DFT results

## CsAmSe2 (cesium americium selenide) [R-3m, rhombohedral]
r²SCAN+rVV10 results
ρλ figure of merit along the worst transport axis: 322 ×10⁻¹⁶ Ω m²
transport spin polarization Pt: 100 %

## Y3Pt4Ge6 [P21/m]
r2SCAN results
ρλ figure of merit along the worst transport axis: 41.5 ×10⁻¹⁶ Ω m²

## Hf2RuPt5 intermetallic [Pbam, orthorhombic]
r2SCAN results
ρλ figure of merit along the worst transport axis: 17.8 ×10⁻¹⁶ Ω m²

## Sc4CSb2 [I4/mmm, tetragonal]
r2SCAN results
ρλ figure of merit along the worst transport axis: 29.7 ×10⁻¹⁶ Ω m²
transport spin polarization Pt: 25 %

## Ba2AuIn5 intermetallic [Cmcm, orthorhombic]
r2SCAN results
ρλ figure of merit along the worst transport axis: 38.7 ×10⁻¹⁶ Ω m²

## LaPdGe [P-6m2]
r2SCAN results
ρλ figure of merit along the worst transport axis: 88.9 ×10⁻¹⁶ Ω m²

## Ti6Al7 intermetallic [R-3m, rhombohedral]
r2SCAN results
ρλ figure of merit along the worst transport axis: 66.5 ×10⁻¹⁶ Ω m²

## Ca2AgIn intermetallic [Pmma, orthorhombic]
r2SCAN results
ρλ figure of merit along the worst transport axis: 15.2 ×10⁻¹⁶ Ω m²

## Ti4AuSi4 (titanium gold silicide) [C2/m, monoclinic]
r2SCAN results
ρλ figure of merit along the worst transport axis: 25.7 ×10⁻¹⁶ Ω m²

## NbPt12In3 intermetallic [P4/mmm, tetragonal]
r2SCAN results
ρλ figure of merit along the worst transport axis: 26.1 ×10⁻¹⁶ Ω m²

## Ni2PtCu3 intermetallic [R-3m, rhombohedral]
r2SCAN results
ρλ figure of merit along the worst transport axis: 10.8 ×10⁻¹⁶ Ω m²
transport spin polarization Pt: 31 %

## Y4AlGe4 (yttrium aluminum germanide) [C2/m, monoclinic]
r2SCAN results
ρλ figure of merit along the worst transport axis: 34.1 ×10⁻¹⁶ Ω m²

## V5Mo4Co intermetallic [P4/mmm, tetragonal]
r2SCAN results
ρλ figure of merit along the worst transport axis: 14.1 ×10⁻¹⁶ Ω m²
transport spin polarization Pt: -15 %

## Sc6SbSe5 [C2/m, monoclinic]
r2SCAN results
ρλ figure of merit along the worst transport axis: 18.6 ×10⁻¹⁶ Ω m²

## YCo9Al2 intermetallic [P4/mbm, tetragonal]
r2SCAN results
ρλ figure of merit along the worst transport axis: 19.6 ×10⁻¹⁶ Ω m²
transport spin polarization Pt: 67 %

## SrLaAu3 intermetallic [Cmcm, orthorhombic]
r2SCAN results
ρλ figure of merit along the worst transport axis: 49.6 ×10⁻¹⁶ Ω m²

## ScPd3Ga [Cmcm]
r2SCAN results
ρλ figure of merit along the worst transport axis: 19.7 ×10⁻¹⁶ Ω m²

## La2PdAu4Ga3 [P-4m2]
r2SCAN results
ρλ figure of merit along the worst transport axis: 26.8 ×10⁻¹⁶ Ω m²

## Zr2V4Sn3C3 (zirconium vanadium tin carbide) [C2/c, monoclinic]
r2SCAN results
ρλ figure of merit along the worst transport axis: 80.2 ×10⁻¹⁶ Ω m²

## CaScPt2Ga intermetallic [I-4m2, tetragonal]
r2SCAN results
ρλ figure of merit along the worst transport axis: 17.5 ×10⁻¹⁶ Ω m²

## Cu2AuIn intermetallic [Pmmn, orthorhombic]
r2SCAN results
ρλ figure of merit along the worst transport axis: 9.89 ×10⁻¹⁶ Ω m²

## V6WMo2 intermetallic [Fmmm, orthorhombic]
r2SCAN results
ρλ figure of merit along the worst transport axis: 6.99 ×10⁻¹⁶ Ω m²

## In5Ga2 intermetallic [P4/mbm, tetragonal]
r2SCAN results
ρλ figure of merit along the worst transport axis: 10.1 ×10⁻¹⁶ Ω m²

## Ba2SrPt intermetallic [Pnna, orthorhombic]
r2SCAN results
ρλ figure of merit along the worst transport axis: 99.6 ×10⁻¹⁶ Ω m²